Compound & Case & Functional & Remark & ²H quadrupolar coupling constant (C_Q) [MHz] & EFG tensor asymmetry \\
\hline
amorphous-phase InGaZnO$_4$ & H atom (neighbours Ga at 1.58 Å (which has 3 O), Zn at 1.95 Å (3 O); nearest O at 2.72 and 2.75 Å) at an O vacancy holding one H (charge -1; as H on metal; the missing O was bonded to 2 Ga and 1 Zn; nearest metals Zn at 1.6 Å, Ga at 1.8 Å, Ga at 1.9 Å, Zn at 3.2 Å and In at 3.3 Å) & DFT-r2SCAN & such values missed their lab check, which had only other elements; a learned potential made the glass; it may ionize in a larger cell; metals trap two of the electrons, and in HSE06 such forms are almost never as stable as charge +1 & 0.081 & 0.10 \\